When a substitutional Al impurity at the Si site (Al_Si) in CoNi3Si8 [Pm-3m, No. 221] (1 in 16) is calculated with revPBE, the density of states within about 0.4 eV of the Fermi energy is 0.203 states/eV per atom.
When rock salt zinc telluride [Fm-3m, No. 225] is calculated with LDA (VWN) (remark: doubtful), the density of states within about 0.4 eV of the Fermi energy is 0.438 states/eV per atom.
When a substitutional Al impurity at the Si site (Al_Si) (site 1 of 4) in ordered Hf0.25Ti0.75Si [Pm, No. 6] (12.5% Al) is calculated with DFT (PBEsol), the density of states within about 0.4 eV of the Fermi energy is 0.440 states/eV per atom.
We ran DFT (PBE) on a substitutional C impurity at the N site (C_N) in rock salt zirconium nitride [Fm-3m, No. 225] (1 in 16) and found that its density of states within about 0.4 eV of the Fermi energy is 0.307 states/eV per atom.